Calculated properties

crystal	symmetry	case	functional	remark	result
gaseous TeO2F	-	name: fluorodioxotellurium	binary-encounter-Bethe (BEB) theory on Hartree-Fock orbitals with an ωB97M-V threshold	not checked against measurements	σ_max (total electron-impact ionization) 6.93 Å²; position of the maximum in the electron ionisation cross-section 96 eV
low-k organosilicate glass (SiCOH) with a 1:1 CH3:Si ratio (Si22C22O33H66 supercell)	-	one Ar atom, at one cell's bottleneck, centred 2.17 Å from the nearest atom of the undisturbed glass, closest contact Ar to H 2.64 Å	rev-vdW-DF2 on r2SCAN+rVV10 geometries	not checked against measurements; the glass is a bond-switching model	overall permeation barrier along the optimal minimum-energy path (MEP) through the glass, referenced to the isolated gas species 0.34 eV; diffusion barrier (highest point on the lowest-barrier path through the glass, relative to the lowest-energy site) 0.52 eV
tetragonal (P42/nmc) Hf0.5Zr0.5O2 with Sc on 6.25% of the cation sites and compensating vacancies on 1.56% of the O sites	-	stress-free, one quasi-random Hf15Zr15Sc2O63 cell	r2SCAN+rVV10	-	mass density ρ 8.066 g/cm^3; effective phonon frequency of the polar modes 182 1/cm
gaseous InCl(OtBu)	-	name: (tert-butoxo)chloroindium	ωB97X-D3(BJ)	-	zero-point energy 3.443 eV
Co-doped tetragonal (P42/nmc) HfO2 with Co on 3.12% of cation sites and compensating vacancies on 1.56% of O sites	-	stress-free, one quasi-random Hf31CoO63 cell	r2SCAN+rVV10	-	Co effective coordination number 4.2; average bond length of Co 2.044 angstrom; Hf effective coordination number 6.6; average bond length of Hf 2.132 angstrom; O effective coordination number 3.3; average bond length of O 2.131 angstrom
aqueous cleavage of the Si-O bond of Si(C(CH3)3)(OH)2-OSiH3 (a cluster model of a low-k film or a silane's monolayer) by OH⁻	-	3 further explicit waters, etchant at 1 mol/L, associative path	LC-ωPBE-D3(BJ)/SMD//B3LYP-D4	this method missed its lab check	relative Gibbs energy of the pre-reactive complex (25 °C, separated reactants as zero) -7.5 kJ mol⁻¹; G_rel of the 1st TS (forming Si–O bond, 25 °C, zero at separated reactants) 72.1 kJ mol⁻¹; free energy ΔG of the reaction intermediate referenced to infinitely separated reactants (adduct, 25 °C) 48.6 kJ mol⁻¹; Gibbs energy of the Si–O cleavage transition state (TS2) at 25 °C measured from the reactants at infinite separation 63.8 kJ mol⁻¹; G(product complex) − G(separated reactants) at 25 °C 0.9 kJ mol⁻¹
aqueous cleavage of the Si-Si bond of SiH3-SiH3 (a cluster model of silicon) by HF2⁻ with NH4⁺	-	3 further explicit waters, etchant at 1 mol/L, its parts already together, associative path	PBE0-D3(BJ)/SMD//B3LYP-D4	this method missed its lab check; the change with temperature is unreliable	log10 of the per-bond transition state theory rate in s⁻¹ at 80 °C with 1 M preformed etchant complex -3.7
gas-phase dissociative ionization e⁻ + AgMe → Ag⁺ + CH3 + 2 e⁻	-	-	CCSD(T)//ωB97X-D3(BJ)	not checked against measurements	E_th (thermochemical, 0 K) 9.41 eV
baddeleyite-type HfO2	-	In-on-Hf substitution, charge +1, spin 1, about C1 symmetry, nucleus: O with 2 Hf at 2.14 to 2.29 Å and 1 In at 2.21 Å, with the most spin	hybrid DFT (HSE06)	a lower, rearranged state exists	p-projected spin magnetization within the atom's PAW sphere 0.672 electrons
(001)-oriented polar orthorhombic Hf0.5Zr0.5O2 (space group Pca2_1) between short-circuited (110)-oriented molybdenum electrodes	-	8 cation planes thick, ordered alloy, bcc Mo strained to fit the film, abrupt single-domain model, polarization counted from cubic fluorite, with 1/2 H added for each outermost cation at its top interface, polarized toward the top interface	r2SCAN+rVV10	not checked against measurements	electric field across the film thickness (negative when opposing the polarisation) 0.7 MV/cm
Pca2_1 Hf0.5Zr0.5O2 (111) slab in vacuum (4 cation layers)	-	polar axis c, Hf and Zr in alternate planes, with 1 × (F⁻ added on the positive face and O replaced by F on the negative face) per 45 Å² cell	r2SCAN+rVV10	not checked against measurements	cation Bader charge averaged over cation layer 1 (layer 1 at the positive polar face) 2.66 e; cation Bader charge averaged over cation layer 2 (layer 1 at the positive polar face) 2.67 e; cation Bader charge averaged over cation layer 3 (layer 1 at the positive polar face) 2.68 e; cation Bader charge averaged over cation layer 4 (layer 1 at the positive polar face) 2.66 e
structurally rearranged OH-functionalized amorphous Al2O3 surface following OH-to-Br ligand exchange at 3.6 nm⁻²	-	1.11 nm² cell	HSE06//r2SCAN+rVV10	a rebuilt layer, which a real surface needn't reach; one patch of a glass that a learned potential made	change in the vacuum level from the unmodified surface, with potentials aligned deep in the slab 2.54 eV
cod adsorbed on Si-terminated PtSi(011) (axes b < a < c)	-	cod: 1,5-cyclooctadiene	rev-vdW-DF2	-	nearest-neighbour C_ads–Si_surf distance 1.95 angstrom; maximum C-C bond length within the adsorbate 1.57 angstrom
interstitial O in amorphous InGaZnO4 of low density (5.53 g/cm³)	-	at a site where it rests at charge 0 as a peroxide ion, with O bonded to Zn at 1.89 Å, In at 2.10 Å, and O bonded to Ga at 1.88 Å, Zn at 2.13 Å	hybrid DFT (HSE06)	a learned potential made the glass; not checked against measurements, and a related check on crystals missed; a single hole may be bound too weakly; one site in one model; includes a lasting rearrangement of the glass	(0/-1) acceptor level below the conduction band 0.49 eV; (-1/-2) double acceptor level below the conduction band 1.23 eV; (0/-1) acceptor level above the valence band 1.91 eV; (-1/-2) double acceptor level above the valence band 1.18 eV
alpha-quartz SiO2	P3221	C on Si's site next to interstitial O, charge +1, spin 1/2, about C1 symmetry, nucleus: Si with 4 O at 1.61 to 1.62 Å, 2.97 Å from the atom with the most spin	r2SCAN on HSE06 geometries	the isotropic part lacks core polarization	isotropic hyperfine constant a(²⁹Si) 0.25 MHz; b(²⁹Si) (A∥ = a + 2b) -0.48 MHz
Ca-doped orthorhombic Pbcn HfO2 with 3.12% of cation sites doped and charge-compensating O vacancies on 1.56% of O sites	-	clamped to the polar phase's (001) plane at -3% biaxial strain, in its own lowest orientation, one quasi-random Hf31CaO63 cell	r2SCAN+rVV10	not checked against measurements	shortest axis of the pseudocubic unit cell 4.871 angstrom; intermediate pseudocubic lattice constant 5.078 angstrom; longest pseudocubic axis 5.777 angstrom
the gas-phase reaction [Mo(OH)4]2 → 2 Mo(OH)4	-	-	ωB97M-V//PBE0-D3(BJ)	not checked against measurements; a ground state's spin is unsure	enthalpy change of dissociation at 298 K 185.8 kJ mol⁻¹; Gibbs free energy of reaction at 298 K and 1 bar 120 kJ mol⁻¹; Gibbs free energy of reaction at 500 K and 1 bar 75 kJ mol⁻¹; Gibbs free energy of reaction at 700 K and 1 bar 32 kJ mol⁻¹
aqueous hydrolysis of the Si-N bond of SiF3-N(SiH3)2 (Si3N4 cluster model) assisted by F⁻	-	3 further explicit waters, etchant at 1 mol/L, associative path	PBE0-D3(BJ)/SMD//B3LYP-D4	this method missed its lab check	relative Gibbs energy of the pre-reactive complex (25 °C, separated reactants as zero) 42.0 kJ mol⁻¹; G(first intermediate, adduct) − G(separated reactants) at 25 °C -26.2 kJ mol⁻¹; Gibbs free energy change ΔG on going from the separated reactants to the second TS (Si–O bond formation) at 25 °C -3.7 kJ mol⁻¹; Gibbs free energy change from the separated reactants to the second intermediate, an adduct, at 25 °C -9.9 kJ mol⁻¹; Gibbs free energy change for forming the third intermediate (adduct) from the isolated reactants at 25 °C 26.7 kJ mol⁻¹; TS4 free energy referenced to the infinitely separated reactants (Si–F bond rupture and H transfer, 25 °C) 37.4 kJ mol⁻¹
Ge(NH2) + H⁻ channel of DEA to gaseous GeH(NH2)	-	-	ωB97M-V//ωB97X-D3(BJ)	not checked against measurements	E_th (thermochemical, 0 K) 2.16 eV
Ge substituting for In, with H added, near the a-HfO2/a-In3GaZn2O8 interface	-	3.3 Å into the amorphous In3GaZn2O8 from interface 1	HISS	one site in one model; one charge is only metastable; the glass itself may hold the carrier; its depth differs with its charge; the same calculation in HSE06 missed its lab check	ε(+2/+1) − E_VBM, a-In3GaZn2O8 3.71 eV
SiOH on Ru(10-15)	-	-	r2SCAN+rVV10//rev-vdW-DF2	the same calculation in rev-vdW-DF2 missed its lab check	formation energy referenced to gas-phase H2O, SiH4 and H2 -3.56 eV
gas-phase dissociative electron attachment e⁻ + Zn(acac)2 → Zn(acac) + acac⁻	-	acac: acetylacetonato	B2GP-PLYP-D3(BJ)//ωB97X-D3(BJ)	not checked against measurements	E_th (thermochemical, 0 K) 1.59 eV
Σ7 (321)[-111] symmetric tilt grain boundary in fcc Au	-	-	DFT (r2SCAN)	-	radius of the largest interstitial hole, to the nearest nucleus 2.30 angstrom
2H-WSe2	P63/mmc	N on Se's site next to P on Se's site, 2H polytype, at the measured lattice, charge 0, atom: W with 1 N at 1.98 Å, 1 P at 2.43 Å and 4 Se at 2.55 to 2.58 Å, 2.0 Å from the defect	HSE06 ΔSCF on r2SCAN geometries	such values missed their lab check, which had only other elements	ΔE_B(W 4f) relative to the perfect crystal 0.05 eV